Sc-doped polar orthorhombic HfO<sub>2</sub> (Pca2₁) with Sc on 6.25% of cation sites and charge-compensating vacancies on 1.56% of O sites, +3% biaxial strain relative to the polar phase's (001) plane, lowest-energy orientation for this phase, one Hf<sub>30</sub>Sc<sub>2</sub>O<sub>63</sub> SQS cell; LDA (remark: not checked against measurements); ΔE relative to the polar Pca2_1 film -24.5 meV per formula unit
GaAl3P4 (P-43m), Co on Ga's site, an ordered alloy; r2SCAN with HSE06 band edges (remark: less sure for a partly filled d or f shell; this method missed its lab check); (+1/0) defect level above the top of the valence band 0.38 eV; (+1/0) defect level below the bottom of the conduction band 1.93 eV; (0/−1) defect level above the top of the valence band 0.67 eV; (0/−1) defect level below the bottom of the conduction band 1.63 eV
the reaction CH3NC(CH3)NCH2* → CH3NC(CH3)NCH* + H* on Al/Ru-terminated RuAl(110); harmonic transition-state theory on rev-vdW-DF2 (remark: this method missed its lab check on barriers); base-10 logarithm of the forward reaction rate constant in s⁻¹ at 200 °C 13.0; base-10 logarithm of the forward reaction rate constant in s⁻¹ at 300 °C 13.0; base-10 logarithm of the forward reaction rate constant in s⁻¹ at 400 °C 13.1; log₁₀(k_−1/s⁻¹), reverse step, per site with θ = 1 for each reacting adsorbate, T = 300 °C 7.6; log₁₀ of the surface reaction probability per collision from the gas phase at 300 °C 0.0
Nb<sub>4</sub>N<sub>3</sub> (I4/mmm), vacancy-assisted Mo migration, on the Nb sublattice, in a pair with one Nb vacancy; RPBE on r2SCAN geometries (remark: the same calculation in r2SCAN missed its lab check); activation energy of diffusion at a fixed vacancy concentration 3.39 eV
amorphous Ga-Zn oxide (Ga:Zn = 5:1), O atom (bonded to 3 Ga; 3.45 Å from the defect) at interstitial H (charge -1; as a hydroxyl; nearest metals Zn at 2.5 Å, Ga at 2.5 Å, Ga at 2.6 Å, Ga at 2.6 Å and Ga at 2.8 Å); HSE06 on r2SCAN geometries (remark: such values missed their lab check; a learned potential made the glass; metals trap two of the electrons); ¹⁷O quadrupolar coupling constant C_Q 5.66 MHz
gaseous CaMe2, name: dimethylcalcium; binary-encounter-Bethe (BEB) theory on G0W0 levels//ωB97X-D3(BJ) (remark: not checked against measurements); ⟨σ<sub>ion</sub> v⟩ for Maxwellian electrons at kT_e = 2 eV 1.1e-15 m³/s; ⟨σ<sub>ion</sub> v⟩ for Maxwellian electrons at kT_e = 3 eV 6e-15 m³/s; ⟨σ<sub>ion</sub> v⟩ for Maxwellian electrons at kT_e = 5 eV 2.8e-14 m³/s; ⟨σ<sub>ion</sub> v⟩ for Maxwellian electrons at kT_e = 10 eV 1.1e-13 m³/s
Ga-Zn-O in the amorphous phase (Ga:Zn at. ratio 1:5), O atom (of a hydroxyl; neighbours Zn at 1.94 Å (which has 4 O), Zn at 2.01 Å (4 O), Zn at 2.10 Å (4 O); H at 0.994 Å; 0.99 Å from the defect) at interstitial H (charge +1; as a hydroxyl; nearest metals Zn at 2.5 Å, Ga at 2.5 Å, Zn at 2.5 Å, Zn at 2.6 Å and Zn at 2.7 Å); HSE06 ΔSCF on r2SCAN geometries (remark: a learned potential made the glass; without the cell's charged background, about 0.2 eV higher per unit of positive charge); ΔE<sub>B</sub>(O 1s) with respect to the pristine-film O average 1.08 eV
chlorinated monoclinic HfO2(-111), with 9.2 Cl per nm², reaction Hf* + 4 Cl* + 3 CF3COOH(g) → Hf vacancy + HfCl(CF3COO)3(g) + 3 HCl(g) at a top Hf atom (originally bonded to 4 O and 3 Cl), 1.31 nm² cell; RPBE//r2SCAN+rVV10 (remark: r2SCAN+rVV10 missed its lab check on which materials etch; includes the strain of a crowded layer; may include a rearrangement of the surface); overall reaction energy per atom removed -1.79 eV
bixbyite indium sesquioxide, defect pair of Si on the In site and Mo on the In site, charge +2, C1 symmetry, local vibrational mode: the highest of 4 found about its light atoms, mainly a stretch of O-Si; r2SCAN; normalized kinetic energy distribution (KED) weight in the mode for a neighboring O atom 1.68 Å away from the defect's Si 0.60; fraction of the mode's kinetic energy localized on the defect's Si atom 0.32; angle between ⟨111⟩ and the displacement of the defect Si atom 16 °
As• defect bonded to one each of Al, Ga and In near the Al<sub>2</sub>O<sub>3</sub>/In<sub>0.5</sub>Ga<sub>0.5</sub>As(001) (As-terminated) interface, 1.1 Å into the In0.5Ga0.5As from interface 1, the upper As-terminated (001) face of In0.5Ga0.5As against Al2O3, total charge 0, reaction: among the atoms of As• + NH3, a step that breaks As-As and N-H and forms As-H and As-N; r2SCAN+rVV10 (remark: one path at one site in one model; not checked against measurements); formation energy of the initial state from the neutral dangling bond and gas-phase NH<sub>3</sub> -0.72 eV; relative energy of the final state (zero: separated neutral dangling bond and NH<sub>3</sub> gas molecule) -0.02 eV
(111) surface of TiN with a full NH overlayer where the next nitrogen layer would lie, F atom (in F5W; bonded to W; accepting 2 H bonds from N; one of 4 alike) of the adsorbed product of the step N-H* + WF6 → N-WF5* + HF, θ = 1.08 nm⁻²; PBEsol ΔSCF on r2SCAN+rVV10 geometries (remark: not checked against measurements; an idealized termination; the product may have lower forms); BE(F 1s) + Φ(adsorbate-free surface) − BE(F 1s, F bonded to W in WF<sub>6</sub> gas) -5.82 eV
O_i in amorphous InGaZnO<sub>4</sub> with a low mass density of 5.53 g/cm³; DD-PBE0 (remark: a learned potential made the glass; not checked against measurements; it may sooner change its charge at some sites; a lower hop is often missed); standard deviation over sites of the lowest single-hop barrier (charge -2, the spare oxide ion moves on) 0.36 eV
parallel-stacked CdI<sub>2</sub>-type ZnBr<sub>2</sub>-on-ZrSe<sub>2</sub> bilayer, AbC AbC, stacking listed bottom to top, anions in uppercase, layers strained to a common in-plane lattice constant; rev-vdW-DF2 (remark: not checked against measurements); VBM energy with the top-side vacuum level set to zero -5.621 eV; E<sub>CBM</sub> − E<sub>vac</sub> (top side) -5.245 eV
rutile stannic oxide, defect pair of N on the O site and N on the O site, charge +2, spin 1, about C1 symmetry, nucleus: Sn with 5 O at 2.01 to 2.08 Å and 1 N at 2.24 Å, 2.93 Å from the atom with the most spin; HSE06; local spin population from Voronoi analysis 0.041 electrons; local s-channel spin population (PAW-sphere projection) 0.020 electrons; spin-up minus spin-down p occupation in the atom's PAW sphere 0.021 electrons; d-orbital spin population in the atom's PAW sphere 0.017 electrons; f-projected spin magnetization within the atom's PAW sphere 0.003 electrons
interstitial C near the interface of Al2O3 on 4H-SiC(0001), 0.7 Å into the amorphous Al2O3 from interface 1, the Si face, (0001), of 4H-SiC against Al2O3, bonded to 1 C + 3 Si at charge +2, bonded to 4 Si at charge -2; HISS (remark: one site in one model; includes a wider rearrangement of the stack; the defect moves or rebonds away from this site; not converged with the cell's size; the same calculation in HSE06 missed its lab check); U_eff = E(q+1) + E(q−1) − 2E(q) at q = -1 -1.04 eV
α-aluminium oxide (R-3c), Ir on the Al site, charge +1, spin 1/2, about C3 symmetry, nucleus: Ir with 6 O at 1.97 to 1.99 Å, part of the defect and with the most spin; HSE06 (remark: transition-metal guests' couplings missed their lab check; the orbital term is left out, and may be large; the isotropic part lacks core polarization; in a test radical the isotropic part was over 25% off the all-electron value); anisotropic ¹⁹³Ir hyperfine constant b (A∥ = a + 2b) 22.7 MHz